compound & space group & functional & result \\
\hline
Ba6Fe8S15 & I4/m & r2SCAN meta-GGA & modulus of rigidity (G) 23.4 GPa; Young's modulus 60.1 GPa; lateral contraction ratio ν 0.28; calculated density 4.30 g cm⁻³; bulk modulus (K) 46.2 GPa; A^U 0.21 \\
Ba2MgIn2Bi4 & C2/m & r2SCAN+rVV10 & modulus of rigidity (G) 14.8 GPa; Young's modulus 38.7 GPa; lateral contraction ratio ν 0.31; calculated density 7.55 g cm⁻³; bulk modulus (K) 32.6 GPa; A^U 1.1 \\
manganese vanadium fluoride MnVF6 & P-1 & r2SCAN+U & electron m* at 15° relative to the a axis 5.7 m₀; me* at 14° from [01−1] 15 m₀ \\
Ca2CuGeSi2 & Fmmm & r2SCAN meta-GGA & mean net atomic charge of Ca from Bader analysis 1.41 e; mean net atomic charge of Cu from Bader analysis -0.55 e; mean net atomic charge of Ge from Bader analysis -1.04 e; mean net atomic charge of Si from Bader analysis -0.61 e \\